First-principles data

r2SCAN+rVV10 predicts that the etch step (*O)SiF3 + CH3F(g) → *OCH3 + SiF4(g) (CH3F breaking the last Si-O back bond; once the site has reacted with 1 HF) on amorphous SiO2 with a surface F coverage of 4.1 nm⁻² (at the Si that starts bonded to F at 1.56, F at 1.57, F at 1.57 and O at 1.61 Å, whose 1.61 Å bond breaks, 1.45 nm² cell) (remark: one edge is a state of the slab's back; one patch of a glass that a learned potential made; one site of one small amorphous model; the surface is metastable, as it has a lower form) has a HOMO level of the slab before the etch step (E_vac = 0) of -8.87 eV, an E_LUMO − E_vac of the slab before reaction of -2.41 eV and a top of the slab's occupied states relative to vacuum at the end of the step, with any evolved gas removed of -8.11 eV.
r2SCAN+rVV10 predicts that a full inhibitor layer of pinacolborane (bound by HBpin + H* → BC6H12O2* + H2) on non-crystalline Si3N4 with 4.3 surface NH2 and 4.3 surface NH per square nanometer (1.16 nm² cell, 1.7 molecules per nm²) (remark: one patch of a glass that a learned potential made; the slab has a lower form) has an absolute energy of the slab's highest occupied level (vs. vacuum) of -4.24 eV and a slab CBM position on the absolute (vacuum) energy scale of -0.55 eV.